First-principles data

With transition-state theory on optB88-vdW//r2SCAN+rVV10 (no better than guessing on published processes), we obtain for the initial uptake of Hf(NO3)4 after the inhibitor acetylacetone (enol) (100 Pa; a layer with a one-molecule gap in each cell wherever it stays) on bare Cu(111) as against amorphous SiO2 with 4.1 × 10¹⁴ OH/cm² (10 Pa precursor partial pressure) (remark: r2SCAN+rVV10 missed its lab check on sticking probabilities; first steps on ideal surfaces, not a film's selectivity; one patch of a glass that a learned potential made; the slab has a lower form; this approach missed its lab check on selectivity; uptake on Cu(111) may be too high) a log10(R_Cu(111)/R_SiO2) for uptake at 250 °C of 2.4 and a log10(R_Cu(111)/R_SiO2) for uptake at 350 °C of 3.0.